{"compound": "Mo2NbTaS8", "space_group": "Imm2", "system": "(010) biaxial strain, ε = +2%", "method": "PBE+D3(BJ)", "computed energy band gap [eV]": 0.00}
{"compound": "MnFe2Co", "space_group": "P-6m2", "method": "DFT (PBE)", "remark": "doubtful", "V/N [Å^3/atom]": 10.6}
{"compound": "ZrNi2O4", "space_group": "C2/c", "method": "PBE+U", "largest atomic spin magnetic moment [Bohr magnetons]": 1.810}
{"compound": "BiLiSCl2", "space_group": "Cmcm", "method": "r2SCAN+rVV10", "computed minimum vertical band gap [eV]": 2.797}